DFT results

Within r2SCAN, monoclinic Ag<sub>2</sub>ZnSiSe<sub>2</sub>Te<sub>2</sub> in C2, No. 5 (uniaxial [100] strain of +2%, laterally clamped) (remark: doubtful) is found to have a hole mass (harmonic mean over directions) of 0.263 m_e.

Within r2SCAN, orthorhombic BaNa<sub>2</sub>GeSSe<sub>3</sub> in Cmm2, No. 35 is found to have a hole mass (harmonic mean over directions) of 1.251 m_e and an energy relative to the Cm order of 1.499 meV/atom.

orthorhombic C<sub>26</sub>H<sub>18</sub>N<sub>4</sub>Ni in Cmc2<sub>1</sub>, No. 36 (pressurized to 3 GPa) was studied in rVV10 (remark: doubtful), where its hole mass (harmonic mean over directions) equals 2.996 m_e.

tetragonal carbon diselenide in P4<sub>2</sub>/mnm, No. 136 was studied in r2SCAN+D3(BJ) (remark: doubtful), where its hole mass (harmonic mean over directions) equals 1.776 m_e.

Within rev-vdW-DF2, orthorhombic dinitrogen monoxide in Pnma, No. 62 (pressurized to 8 GPa) (remark: doubtful) is found to have a hole mass (harmonic mean over directions) of 2.595 m_e.

monoclinic Mg<sub>3</sub>Al<sub>2</sub>P<sub>4</sub> in C2/c, No. 15 was studied in rMS-RPBEl, where its hole mass (harmonic mean over directions) equals 0.460 m_e.

monoclinic BaZrPbO<sub>5</sub> in C2/c, No. 15 (under biaxial strain of +1% in the (100) plane, other dimensions fixed) was studied in PBEsol, where its hole mass (harmonic mean over directions) equals 1.157 m_e, its energy relative to the unstrained cell equals 1.823 meV/atom and its mean in-plane stress, positive in tension equals 2.110 GPa.

Within PBEsol, monoclinic YScSe<sub>2</sub>O<sub>6</sub>F<sub>2</sub> in Pm, No. 6 (under biaxial strain of +1.6% in the (010) plane, other dimensions fixed) is found to have a hole mass (harmonic mean over directions) of 2.017 m_e, an energy relative to the unstrained cell of 3.761 meV/atom and a mean in-plane stress, positive in tension of 2.565 GPa.

monoclinic MgAl<sub>2</sub>Se<sub>2</sub>S<sub>2</sub> in C2, No. 5 was studied in mTASK, where its hole mass (harmonic mean over directions) equals 1.397 m_e.

monoclinic KLaZr<sub>2</sub>O<sub>6</sub> in C2/m, No. 12 was studied in r2SCAN, where its hole mass (harmonic mean over directions) equals 2.215 m_e.

C6H16I2N2Pd in C2/c (at 4 GPa) was studied in rVV10 (remark: doubtful: the cell isn't fully relaxed), where its hole mass (harmonic mean over directions) equals 1.588 m_e.

Within rVV10, triclinic C<sub>30</sub>H<sub>36</sub>Br<sub>2</sub>N<sub>2</sub>O<sub>4</sub> in P-1, No. 2 (pressurized to 1 GPa) (remark: doubtful: the cell isn't fully relaxed) is found to have a hole mass (harmonic mean over directions) of 2.132 m_e.

Within r2SCAN, Cs6AgAuS2 in P-6m2 (remark: doubtful) is found to have a hole mass (harmonic mean over directions) of 3.505 m_e.

tetragonal Na<sub>5</sub>CuO<sub>2</sub>Te in P4/mmm, No. 123 ([100]–[001] shear strain: +2.4%) was studied in PBEsol, where its hole mass (harmonic mean over directions) equals 1.177 m_e, its energy relative to the unstrained cell equals 0.390 meV/atom and its shear stress equals 0.257 GPa.

Within r2SCAN, BiScCl6 in R-3 is found to have a hole mass (harmonic mean over directions) of 1.838 m_e, a shear modulus (Hill average) of 16.46 GPa, a Young's modulus (Hill average) of 40.32 GPa, an elastic constant C11 of 42.29 GPa and an elastic constant C12 of 8.12 GPa.

Within rVV10, triclinic C<sub>2</sub>F<sub>6</sub>Hg<sub>2</sub>O<sub>6</sub>S<sub>2</sub> in P-1, No. 2 (pressurized to 1.5 GPa) (remark: doubtful) is found to have a hole mass (harmonic mean over directions) of 4.720 m_e.